Simulation summary

compound, space group, case, theory, remark, surface energy per unit area [J/m²]
VFe4(102), "Fmmm, orthorhombic", -, r²SCAN, -, 2.57
TaSb3O7(110), "C222_1, orthorhombic", -, r²SCAN, perhaps lowered by a distortion, 0.05
Sc7NbV8O32(010), "C2, monoclinic", -, r²SCAN, may be polar, 0.59
orthorhombic perovskite sodium metatantalate(120), "Pnma, orthorhombic", -, r²SCAN, -, 1.28
Fe2Ni5Ga(111), "Cmmm, orthorhombic", -, r²SCAN, -, 2.16
Na6MgZr3Si2O8(PO4)4, P1, (01-1) surface, r2SCAN+rVV10, -, 0.99
Ba4HfO6(12-32), "R-3c, rhombohedral", -, r²SCAN, -, 0.76
RhCd12As23(110), "P1, triclinic", -, r2SCAN+rVV10, may be polar, 0.69
InSn3Bi(102), "P2_1/m, monoclinic", -, RPBE, -, 0.18
Hf2Cr2C3(31-1), "C2/m, monoclinic", -, r2SCAN+rVV10, -, 2.21
1T-moly disulfide(10-11), -, -, r2SCAN+rVV10, perhaps lowered by a distortion, 0.35
CuRhSnS4(031), "Imma, orthorhombic", -, r²SCAN, perhaps lowered by a distortion, 0.74
Ag4Sn3Se8(11-20), "R-3m, rhombohedral", -, r2SCAN+rVV10, -, 0.44
ScInTe3, Cmc21, (010) surface, r²SCAN, -, 0.03
BaMg8Zn15S24(010), "P1, triclinic", -, r²SCAN, -, 0.35
Ti8Al4CN3, P-3m1, (01-12) surface, r²SCAN, -, 2.12
TbDy2Pd(031), "Pnma, orthorhombic", -, r²SCAN, -, 1.10
Nb3In, Pm-3n, (210) surface, r²SCAN, -, 1.95
TiPtAl(10-13), "P6_3/mmc, hexagonal", -, GGA-PBEsol, -, 1.87
W2Al(10-12), "P-3m1, trigonal", -, r²SCAN, -, 2.89
Ni2Te3O8(100), "C2/c, monoclinic", -, r²SCAN, -, 0.52
VCrAlC(01-11), "P-3m1, trigonal", -, r²SCAN, -, 2.16
Bi2GeO5(311), "Cmc2_1, orthorhombic", -, r2SCAN+rVV10, -, 0.96
SmNiSi3(131), "Cmmm, orthorhombic", spin polarization neglected, r²SCAN, -, 1.35